{"compound": "As3Ga2In2P", "space_group": "R3m, no. 160", "method": "PBEsol", "remark": "without LO-TO splitting", "top optical phonon [cm-1]": 318}
{"compound": "BaInMgSn2", "space_group": "I-4m2, no. 119", "method": "HSE06", "bulk modulus [GPa]": 39}
{"compound": "AsBiSb2Sn2Zn2", "space_group": "C2, no. 5", "method": "LDA", "energy of formation [eV/atom]": -0.02}
{"compound": "BaGa2O4", "space_group": "P6322", "method": "SevenNet-0 (machine-learned potential)", "volume [Å³/atom]": 16.6}
{"compound": "AsSeCl", "space_group": "C2/m", "method": "r2SCAN+D3(BJ)", "bulk modulus [GPa]": 25}
{"compound": "CaPd2Sb", "space_group": "R-3m, no. 166", "method": "BEEF-vdW", "volume [Å³/atom]": 22.1}
{"compound": "NbRh2", "space_group": "Fd-3m, no. 227", "method": "HSE12", "lowest optical phonon at the zone centre (negative if imaginary) [cm⁻¹]": -145.2}
{"compound": "HfIn2Y", "space_group": "P4/mmm, no. 123", "method": "r²SCAN", "density [g/cm³]": 8.627, "mean distance to the nearest neighbour [Å]": 3.109, "lattice constant a [Å]": 3.780, "lattice constant c [Å]": 6.695, "mean distance from the In site to its 13 nearest neighbours [Å]": 3.330}
{"compound": "O8TiZn6", "space_group": "Fm-3m, no. 225", "system": "+1.5% uniaxial strain along [111]", "method": "WC", "volume [Å³/atom]": 10.4}
{"compound": "AgMgPd2", "space_group": "C2/m, no. 12", "method": "HSE06", "density of states within about 0.4 eV of the Fermi level [states/eV per atom]": 0.204}
{"compound": "Mg3O7Zn4", "space_group": "R3m, no. 160", "method": "MACE-MPA-0 (machine-learned potential)", "lowest optical phonon at the zone centre (negative if imaginary) [cm⁻¹]": 48.37}
{"compound": "CoTi5", "space_group": "P4/mmm, no. 123", "method": "r²SCAN", "net moment [μB/atom]": 0.04}
{"compound": "Ni2AuGa", "space_group": "P4/mmm", "method": "HSE06", "bulk modulus [GPa]": 177}
{"compound": "AgBaLaS3", "space_group": "Cmcm, no. 63", "method": "PBE0", "calculated band gap [eV]": 3.40}
{"compound": "LaSeO3H", "space_group": "P21/m", "system": "on the lattice of LaSeO3F", "method": "HSE06", "lowest optical phonon at the zone centre (negative if imaginary) [cm⁻¹]": 40.50}
{"compound": "Al2GaInSb4", "space_group": "P3m1, no. 156", "method": "PET-MAD-S 1.6 (machine-learned potential)", "volume [Å³/atom]": 30.7}
{"compound": "In2IrRh", "space_group": "Fm-3m, no. 225", "method": "TPSS", "density of states within about 0.2 eV of the Fermi level [states/eV per atom]": 0.581, "mean Fermi velocity [10⁵ m/s]": 3.916}
{"compound": "Al4CuIr2Pt", "space_group": "P4mm, no. 99", "method": "PET-OMat-S (machine-learned potential)", "bulk modulus [GPa]": 179}
{"compound": "Ni2SnTa2", "space_group": "Cmmm, no. 65", "system": "on the lattice of Zr2Ni2Sn", "method": "HSE06", "remark": "without LO-TO splitting", "top optical phonon [cm-1]": 239}
{"compound": "Ti3Mo3PdAl", "space_group": "R3", "method": "PBEsol", "density of states within about 0.2 eV of the Fermi level [states/eV per atom]": 1.062, "shear modulus (Hill average) [GPa]": 84.39, "Young's modulus (Hill average) [GPa]": 220.5, "elastic constant C11 [GPa]": 299.0, "elastic constant C12 [GPa]": 135.6, "elastic constant C13 [GPa]": 139.3}
{"compound": "BeCdO2", "space_group": "Pmn2_1, no. 31", "method": "WC", "calculated smallest direct gap [eV]": 1.335}
{"compound": "CN5Nb5Ti", "space_group": "P3m1, no. 156", "method": "r²SCAN", "energy of formation [eV/atom]": -1.21}
{"compound": "K4Pd2SO5", "space_group": "Cm", "method": "BLYP", "mean electron mass [m_e]": 3.67}
{"compound": "Al2GaNP2", "space_group": "Cm, no. 8", "method": "M08-HX", "calculated band gap [eV]": 3.30}